{"compound": "FeTiTaO6", "space_group": "P42nm", "method": "HSE06, on the structure from r2SCAN+U, of the electrons alone, at long wavelengths", "refractive index (RI)": 2.355, "refractive index anisotropy (Δn)": 0.142}
{"compound": "MgGe", "space_group": "P4/mmm", "system": "(100) surface", "method": "r2SCAN", "E_vac − EF [eV]": 3.92}
{"compound": "Co6AlGe", "space_group": "P4/mmm", "method": "r2SCAN", "atomic volume [Å³/atom]": 11.3}
{"compound": "La2BiO2", "space_group": "Cmce", "system": "temperature: 300, bands: hse06", "method": "derived from Boltzmann transport at a constant relaxation time (r2SCAN's bands fitted to HSE06's, with spin-orbit coupling), and from Boltzmann transport with scattering in proportion to the density of states (r2SCAN's bands fitted to HSE06's, with spin-orbit coupling)", "two-model consensus thermoelectric power at 300 K with no doping [μV K⁻¹]": 272}
{"compound": "cubic spinel ZnGa2O4", "system": "element: Ga", "method": "an NMR calculation (GIPAW in PBEsol, calibrated on measured shifts)", "average ⁷¹Ga chemical shift [ppm]": 94}
{"compound": "Ge3P7Se3", "space_group": "P21", "system": "(101) surface", "method": "r2SCAN+rVV10", "surface energy per unit area [J/m²]": 0.52}
{"compound": "PtAu3H2", "space_group": "Cmcm", "method": "r2SCAN+D4", "rigidity modulus [GPa]": 13, "E [GPa]": 38}
{"compound": "Li2LuCu2Te4", "space_group": "R-3m", "system": "gap: HSE06, wavelength: 248, period: 100, width: 30, height: 200", "method": "Meep, on r2SCAN+D4", "wire-grid PER at 248 nm [dB]": 63.5, "wire grid polarizer transmission (248 nm) [%]": 30}
{"compound": "ZnSiSbAs (22-3) surface", "space_group": "Cc", "method": "r2SCAN", "remark": "may be polar", "surface energy per unit area [J/m²]": 0.71}
{"compound": "MgRh2Se4 (111) surface", "space_group": "Fd-3m", "method": "r2SCAN+rVV10", "surface energy per unit area [J/m²]": 1.09}
{"compound": "Ba3SrGa3Al3O12Te", "space_group": "R3", "system": "temperature: 300", "method": "Boltzmann equation in the hybrid HSE06", "mean relative phonon linewidth at 300 K (HSE06) [%]": 3.7, "fractional contribution of the wave-like channel to κph at T = 300 K (BTE, HSE06 force constants) [%]": 28.96}
{"compound": "LaCuO2", "space_group": "R-3m", "system": "temperature: 300, grain: 20", "method": "Boltzmann equation in PET-MAD, on a structure that the potential relaxed and DFT didn't", "direction-averaged lattice thermal conductivity at 300 K from the phonon BTE with a machine-learning interatomic potential [W m⁻¹ K⁻¹]": 14.50, "BTE-calculated κ_latt in the direction of easiest heat flow at 300 K (ML interatomic potential) [W m⁻¹ K⁻¹]": 15.81, "lattice contribution to the thermal conductivity at 300 K, minimized over direction (Boltzmann equation, ML interatomic potential) [W m⁻¹ K⁻¹]": 13.84, "lattice thermal conductivity anisotropy ratio κ_max/κ_min at 300 K (BTE, machine-learned potential)": 1.14, "Tr(κL)/3 of the isotope-pure crystal at 300 K from the phonon Boltzmann equation with an ML interatomic potential [W m⁻¹ K⁻¹]": 14.55, "MLIP-BTE average phonon linewidth normalized by frequency at 300 K [%]": 2.68}